Simulation summary

According to r2SCAN, indium iridium oxide (InIrO) (space group R-3) has a crystal density of 11.94 g/cm3, a signed distance to the hull of all other phases (positive above) of 100 meV atom⁻¹, a cohesive energy per atom of 5.10 eV/atom and a N(E<sub>F</sub>) of 0.37 per eV per atom.

At the r2SCAN level, sodium chromium telluride (Na<sub>2</sub>CrTe<sub>2</sub>) (space group Pnnm) shows a crystal density of 3.85 g/cm3 and a cohesive energy per atom of 2.80 eV/atom.

At the r2SCAN level, the Ni-Pt compound Ni<sub>3</sub>Pt<sub>4</sub> (space group Immm) shows a crystal density of 16.82 g/cm3, a signed distance to the hull of all other phases (positive above) of 15 meV atom⁻¹, a cohesive energy per atom of 5.35 eV/atom and a N(E<sub>F</sub>) of 0.87 per eV per atom.

According to r²SCAN+rVV10, BiNiO<sub>2</sub>F (space group Imma) has a crystal density of 8.58 g/cm3, a signed distance to the hull of all other phases (positive above) of 45 meV atom⁻¹ and a cohesive energy per atom of 4.46 eV/atom.

According to r2SCAN, molybdenum nitride (Mo<sub>2</sub>N<sub>3</sub>) (space group P6<sub>3</sub>/mmc) has a crystal density of 6.86 g/cm3, a cohesive energy per atom of 5.29 eV/atom and a N(E<sub>F</sub>) of 0.582 per eV per atom.

According to r²SCAN+rVV10, GeW<sub>2</sub>S<sub>6</sub> (space group C2) has a crystal density of 5.78 g/cm3, a signed distance to the hull of all other phases (positive above) of 7 meV atom⁻¹ and a cohesive energy per atom of 5.11 eV/atom.

At the r²SCAN+rVV10 level, the Ti-Nb-Cd-Ga compound Ti<sub>3</sub>Nb<sub>3</sub>CdGa (space group R3) shows a crystal density of 7.30 g/cm3, a signed distance to the hull of all other phases (positive above) of 100 meV atom⁻¹, a cohesive energy per atom of 5.04 eV/atom and a N(E<sub>F</sub>) of 1.18 per eV per atom.

According to r2SCAN, NaMnAs (space group P4/nmm) has a crystal density of 4.14 g/cm3, a signed distance to the hull of all other phases (positive above) of -174 meV atom⁻¹ and a cohesive energy per atom of 3.08 eV/atom. Experiment gives it a density of 4.09 g/cm³ (Cu2Sb type, measured density).

According to r²SCAN+rVV10, the Ba-Sr-Pb-Sn compound Ba<sub>2</sub>SrPb<sub>2</sub>Sn<sub>4</sub> (space group Cmmm) has a crystal density of 7.31 g/cm3, a signed distance to the hull of all other phases (positive above) of 170 meV atom⁻¹, a cohesive energy per atom of 3.44 eV/atom and a N(E<sub>F</sub>) of 0.42 per eV per atom.

At the r2SCAN level, Fe<sub>8</sub>AlGe<sub>2</sub>Si<sub>8</sub> (space group P4/mmm) shows a crystal density of 6.28 g/cm3, a signed distance to the hull of all other phases (positive above) of 73 meV atom⁻¹, a cohesive energy per atom of 4.72 eV/atom and a N(E<sub>F</sub>) of 0.19 per eV per atom.

At the r2SCAN level, the Fe-Co-Pt-Ga compound Fe<sub>4</sub>Co<sub>4</sub>PtGa (space group P4/mmm) shows a crystal density of 9.99 g/cm3, a signed distance to the hull of all other phases (positive above) of 103 meV atom⁻¹, a cohesive energy per atom of 4.82 eV/atom and a N(E<sub>F</sub>) of 0.41 per eV per atom.

According to r2SCAN, Hg2CuTi-type Ti<sub>2</sub>MnAl has a crystal density of 4.69 g/cm3, a signed distance to the hull of all other phases (positive above) of -71 meV atom⁻¹, a cohesive energy per atom of 4.42 eV/atom and a N(E<sub>F</sub>) of 0.05 per eV per atom.

According to r2SCAN, cesium calcium telluride (Cs<sub>2</sub>CaTe<sub>2</sub>) (space group Ibam) has a crystal density of 3.68 g/cm3, a signed distance to the hull of all other phases (positive above) of 33 meV atom⁻¹ and a cohesive energy per atom of 3.09 eV/atom.

According to r2SCAN, TaF5 (space group I4/m) (no spin) has a crystal density of 5.42 g/cm3 and a cohesive energy per atom of 5.46 eV/atom. As measured, TaF5 (monoclinic, C2/m) has a density of 5 g/cm³ (298 K).

According to r2SCAN, thorium cobalt boride (Th<sub>3</sub>Co<sub>13</sub>B<sub>2</sub>) (space group P6/mmm) has a crystal density of 10.40 g/cm3, a cohesive energy per atom of 5.24 eV/atom and a N(E<sub>F</sub>) of 1.091 per eV per atom.

According to r²SCAN+rVV10, titanium tin arsenide (TiSn<sub>2</sub>As<sub>4</sub>) (space group P-3m1) has a crystal density of 5.59 g/cm3, a signed distance to the hull of all other phases (positive above) of 196 meV atom⁻¹, a cohesive energy per atom of 3.61 eV/atom and a N(E<sub>F</sub>) of 0.29 per eV per atom.